V2Cu5Ni (P-4m2); mBEEF; formation enthalpy: 0.09 eV per atom
Co6Ga2Al (C2/m); PBEsol; formation enthalpy: -0.13 eV per atom
BaSr2CdSb2O (I4mm); LDA (remark: doubtful: it includes the strain energy of another functional's geometry); formation enthalpy: -1.29 eV per atom
AcInOSe2 (P4/nmm); PBEsol; formation enthalpy: -1.80 eV per atom